DFT results

When a (110)-oriented film of ScRu (~9 Å thick, outermost Sc replaced by Nb) is calculated with LDA+SOC, the DOS within ~0.2 eV of E_F is 0.781 states/eV per atom.
When monoclinic ZrTiSe2Te2 (space group Pm, #6) is calculated with LDA, the DOS within ~0.2 eV of E_F is 0.317 states/eV per atom.
We ran PBEsol on the (110) surface of LiNi2Sn (space group Fm-3m) (10.6 Å film) and found that its DOS within ~0.2 eV of E_F is 0.667 states/eV per atom.
We ran rSCAN on a (110)-oriented film of molybdenum (slab thickness of about 9 Å) and found that its DOS within ~0.2 eV of E_F is 0.865 states/eV per atom.
When the (10-10) surface of MnNiTe2 (space group P-3m1) (13.9 Å film) is calculated with MS2 (remark: doubtful), the DOS within ~0.2 eV of E_F is 0.359 states/eV per atom, the spin polarization P close to the Fermi level is 34.24 % and the maximum local spin moment is 3.827 Bohr magnetons.
When HfZrTiN3 (space group Imm2) is calculated with r2SCAN+rVV10, the DOS within ~0.2 eV of E_F is 0.376 states/eV per atom.
When orthorhombic platinum silicide is calculated with optB86b-vdW, the DOS within ~0.2 eV of E_F is 0.232 states/eV per atom.
We ran PBE+D3(BJ) on a 2D form of trigonal hafnium ditelluride (space group P-3m1, #164) (3-layer stack) and found that its DOS within ~0.2 eV of E_F is 0.278 states/eV per atom.
When a (110) film of RuAl (about 12 Å thick, with Mg for the outermost Al) is calculated with PBEsol, the DOS within ~0.2 eV of E_F is 1.046 states/eV per atom.
We ran LDA on the (10-10) facet of hexagonal WAl5 (space group P6_322, #182) (4.2 Å thick) and found that its DOS within ~0.2 eV of E_F is 0.747 states/eV per atom.
When the (11-20) surface of MgPb3 (space group P-6m2) (5.3 Å film) is calculated with PBEsol (remark: doubtful), the DOS within ~0.2 eV of E_F is 0.492 states/eV per atom.
We ran PBEsol on the (001) facet of rutile vanadium dioxide (space group P4_2/mnm, #136) (7.1 Å thick) and found that its DOS within ~0.2 eV of E_F is 0.466 states/eV per atom, its spin polarization P close to the Fermi level is 92.20 % and its maximum local spin moment is 1.005 Bohr magnetons.
When trigonal PdCo2Si6 (space group P-3m1, #164) is calculated with LDA, the DOS within ~0.2 eV of E_F is 0.262 states/eV per atom.
When the (110) facet of β1-NiZn (7.7 Å thick) is calculated with PBE, the DOS within ~0.2 eV of E_F is 0.473 states/eV per atom.
When the (010) facet of orthorhombic nickel germanide (space group Pmmn, #59) (8.4 Å thick) is calculated with PBE, the DOS within ~0.2 eV of E_F is 0.356 states/eV per atom.
We ran PBEsol on the (111) facet of cubic Sr2CoH6 (space group Fm-3m, #225) (8.6 Å thick) and found that its DOS within ~0.2 eV of E_F is 0.259 states/eV per atom.
When IrRu2NiGe2 (space group P-4m2) is calculated with PBE, the DOS within ~0.2 eV of E_F is 1.267 states/eV per atom.
We ran PBEsol on the (010) facet of monoclinic MoFeAl6 (space group C2/m, #12) (5.5 Å thick) (remark: doubtful) and found that its DOS within ~0.2 eV of E_F is 0.937 states/eV per atom.
We ran PBE on trigonal InAlAsSb (space group P3m1, #156) (remark: doubtful) and found that its DOS within ~0.2 eV of E_F is 0.023 states/eV per atom.
We ran r²SCAN on the (11-20) facet of delta-tungsten mononitride (7.1 Å thick) and found that its DOS within ~0.2 eV of E_F is 0.494 states/eV per atom.
We ran PBE on a (10-10)-oriented film of ruthenium metal (~9 Å thick, outermost Ru replaced by Pd) and found that its DOS within ~0.2 eV of E_F is 1.214 states/eV per atom.
When L10 MnGa (space group P4/mmm, #123) is calculated with PBEsol, the DOS within ~0.2 eV of E_F is 0.483 states/eV per atom, the Fermi-surface average of v_F is 5.100 10⁵ m/s, the spin polarization P close to the Fermi level is -30.19 % and the maximum local spin moment is 2.642 Bohr magnetons.
When B2CTe (space group R3m) is calculated with LDA, the DOS within ~0.2 eV of E_F is 0.211 states/eV per atom and the Fermi-surface average of v_F is 7.072 10⁵ m/s.
We ran PBEsol on the (10-10) surface of RhCo2 (space group P-3m1) (6.7 Å film) and found that its DOS within ~0.2 eV of E_F is 1.326 states/eV per atom, its spin polarization P close to the Fermi level is -30.07 % and its maximum local spin moment is 1.887 Bohr magnetons.